Calculated properties

## H-covered (000-1) surface of InN, reaction GaH(g) → GaH* (adsorption of a growth species), H on three top atoms in four, 1.30 nm² cell
r2SCAN+rVV10 results
remark: not checked against measurements
adsorption energy E_ads (negative if bound): -1.72 eV

## an intermediate of the gas-phase ligand exchange Ru(acac)2(CO)2 + AlH3 → RuH(acac)(CO)2 + AlH2(acac), singlet, with both the old and the new bonds; acac: acetylacetonate
PBE0-D3(BJ)//ωB97X-D3(BJ) results
remark: not checked against measurements
298 K enthalpy referenced to the isolated reactants: -168.3 kJ mol⁻¹

## RuO4 adsorbed on θ-TaN(0001), with a full layer of NH in the places of the next N, coverage 1.12 per nm², intact
rev-vdW-DF2 results
remark: not checked against measurements; an idealized termination; a bond of the surface opens
adsorption energy E_ads (negative = exothermic): -2.29 eV

## Co atom dissolved interstitially in amorphous GeSe, charge +3, Fermi level at mid-gap, mean over cells' lowest sites
r²SCAN results
remark: not checked against measurements; a learned potential made the glass
solution energy relative to bulk Co: 0.68 eV
formation energy with μ_Co set to the energy of an isolated Co atom: -3.95 eV

## wurtzite-phase Al0.67Sc0.33N (0001) layer between two grounded Ti-terminated TiN (111) contacts, 8 cation planes thick, ordered alloy with zigzag chains of the rarer cation, rock-salt TiN strained to fit the film, abrupt single-domain model, polarized from bottom to top, with one N vacancy in the outermost layer at the top interface, one per 55 Å², neutral cell, planes counted from the interface that the polarization points away from
r2SCAN+rVV10 results
remark: not checked against measurements; the electrode is strained by up to 5.6%
N(EF) in cation plane 7: 0.0084 per eV per cation
N(EF) in cation plane 8: 0.026 per eV per cation

## HfZrO4 (hafnium zirconate) [Pc], N atom occupying an O lattice site next to a W atom occupying a Hf lattice site, an ordered alloy, in its lowest form at each charge
DD-r2SCAN results
remark: not checked against measurements
relaxation volume ΔV_rel of the +1 charge state, Fermi energy at the valence band edge: -2.8 Å3
charge-state +1 relaxation volume, Fermi level pinned to the conduction band edge: -0.7 Å3
dΔE_f/dε for (001) in-plane biaxial strain (positive in tension), q = +1, εF = 0 at the VBM: 41 meV/%
slope of defect formation energy vs. tensile strain, uniaxial stress along [100], charge +1, Fermi level at the valence band edge: -26 meV/%

## monoclinic hafnium(IV) oxide, Lu atom occupying a Hf lattice site next to a Sn atom occupying a Hf lattice site, charge +1, spin 1, about C1 symmetry, nucleus: Sn with 6 O at 2.00 to 2.14 Å, part of the defect, 4.49 Å from the atom with the most spin
HSE results
remark: the isotropic part lacks core polarization
isotropic component of the tin-119 hyperfine tensor: 55.0 MHz
anisotropic part (A∥ − a)/2 of the ¹¹⁹Sn hyperfine interaction: 3.25 MHz

## Co at the Σ3 (112) symmetric tilt boundary with a [1-10] tilt axis in fcc rhodium, substituting for Rh, 5.65 solute atoms per nm²
r²SCAN results
min. Co-Rh interatomic distance, d_min: 2.49 Å
minimum Co-Co internuclear distance: 2.69 Å
Bader charge qB of the Co impurity: 0.40 e
GB expansion along the plane normal, referenced to the clean GB: -0.12 Å
Co solute magnetic moment: 2.12 Bohr magnetons